freestanding (100)-oriented ZrO2 thin film 6 cation layers thick, cut from the ferroelectric orthorhombic Pca2_1 phase, polar axis c, 1×2 cell, bare, doped with 1 Ge for Zr per 51 Å² cell, dopants in the outermost cation layer; PBEsol on r²SCAN+rVV10 geometries (remark: not checked against measurements); Ge doping energy ΔE with uptake of GeO2 (rutile) and release of ZrO2 (monoclinic) -0.382 eV per Ge; Δ(E_vac,near − E_vac,far) on doping (faces near to and far from the dopants) -0.02 eV